Calculated properties

According to ωB97M-V/SMD//B3LYP-D4, the first TS in the Si-Ge bond-breaking reaction of HF2⁻(aq) with the SiGe model cluster SiH2(GeH3)-GeH3 (no further explicit waters, etchant at 1 mol/L, associative path; at this point: Si-F forms) has a Si(central)–Ge(leaving) Wiberg index of 0.70, a partial charge on the central Si from IAO population analysis of 0.69 e, a leaving Ge atom charge (IAO) of -0.05 e and a WBI(Si–F, forming) of 0.37. According to r2SCAN ΔSCF on r2SCAN+rVV10 geometries, a C atom (bonded to 3 H and F) of intact adsorbed CH3F on clean α-Al2O3(0001) surface (surface concentration Γ = 0.73 nm⁻²) (remark: not checked against measurements) has an initial-state term of the C 1s core-level shift versus C with 3 H and F neighbours in CH3F vapour of 1.23 eV.